Calculated properties

Formula & Symmetry & Method & Result \\
\hline
trigonal Cu2 Pb1 S4 Ti1 & P3_121, #152 & HSE06 & theoretical band gap 2.30 eV \\
rhombohedral Ag21 Be3 Mg8 & R3m, #160 & r2SCAN & volume 16.8 Å³/atom \\
Sr2AgTcO6 & P21/c & r2SCAN & shear modulus 30 GPa; Young's modulus 83 GPa \\
Rh5AgSn2 & Cmmm & r2SCAN & density 11.48 g/cm³; cohesive energy 4.81 eV/atom; states at Fermi level 0.49 per eV per atom \\